Calculated properties

crystal, symmetry, method, calculated bandgap energy [eV]
CsIBr, "I4/mmm, No. 139", HSE, 2.8
BaI₂, "Fm3̄m, No. 225", HSE, 4.5
ScInO₂, "R3m, No. 160", HSE, 0.0
Na₂HgSiS₄, "I4̄, No. 82", HSE, 3.3